Simulation summary

According to r2SCAN, Mn occupying Co sites at the coincidence-lattice interface of B20-structured CoSi(001) against Ti-terminated TiN(111) (one solute atom per 1.15 nm², matched at 6:15 surface cells, rotated by 0°, TiN strained by 1.5% and -2.4%) (remark: not checked against measurements; an idealized interface, with no sites tried inside the TiN; r2SCAN probably overstates its magnetism; the host has moments that may be an artifact; the interface was relaxed in a higher electronic state; the conductor would break within itself first) has an energy to move a solute from a substitutional site in bulk CoSi to the CoSi fracture surface (negative if bound) of -0.38 eV.